Simulation summary

At the r2SCAN+U level, CaV2O6 [C2/m] shows a calculated lowest direct bandgap of 3.29 eV.